Simulation summary

## KGdHfO₄ (potassium gadolinium hafnium oxide) in Pnma
HSE results
calculated min. direct gap: 5.63 eV

## AlNb₃O₆ (aluminum niobium oxide) in P6₃22
HSE results
calculated min. direct gap: 2.30 eV

## Ca₃Rb₂Si₄Te₄O₂₄ in R-3
HSE results
calculated min. direct gap: 5.51 eV

## Ca₂GaO₅B in Ima2
HSE results
calculated min. direct gap: 4.88 eV

## CaSnS₂ (calcium tin sulfide) in R-3m
HSE results
calculated min. direct gap: 1.79 eV
calculated Eg^SOC: 1.75 eV

## GaSi₇Te₂ in Cmc2₁
r2SCAN+D4 results
calculated min. direct gap: 1.35 eV

## ZrSi₂N₄ in P-3m1
HSE results
calculated min. direct gap: 2.33 eV
calculated Eg^SOC: 1.93 eV

## CsBiO₂ (cesium bismuth oxide) in Pbcm
HSE results
calculated min. direct gap: 3.90 eV

## Ca3PbCdS5 in Cm
HSE results
calculated min. direct gap: 2.87 eV

## LaP in P63/mmc
HSE results
calculated min. direct gap: 0.30 eV
calculated Eg^SOC: 0.26 eV
calculated density: 4.96 g/cc
decomposition energy ΔEd (compound minus competing phases): 233 meV per atom
measured: LaP (cubic, Fm-3m): density 5.18 g/cm³

## Lu₃AsSe₃ in I4₁32
HSE results
calculated min. direct gap: 1.06 eV
calculated Eg^SOC: 0.90 eV

## KZnN₂H₄F in C2/c
HSE results
calculated min. direct gap: 4.54 eV
calculated density: 2.03 g/cc

## Ta₃IrIn₃Bi₈SbO₂₈ in P1
HSE results
calculated min. direct gap: 2.28 eV
calculated Eg^SOC: 1.81 eV
calculated density: 8.89 g/cc
decomposition energy ΔEd (compound minus competing phases): 12 meV per atom

## CdN₂H₆F₂ in C2/m
HSE results
calculated min. direct gap: 5.57 eV

## 4H-zinc selenide in P6₃mc
HSE results
calculated min. direct gap: 2.50 eV
measured: ZnSe (F-43m): band gap 2.7 eV (bulk)

## FeTaO4 in P2/c
HSE results
calculated min. direct gap: 3.68 eV
calculated density: 7.65 g/cc